First-principles data

HSE gives LuAl2N3 [Imm2] a vt (polycrystal) of 3.430 km s⁻¹ and a θD^el of 496.0 K.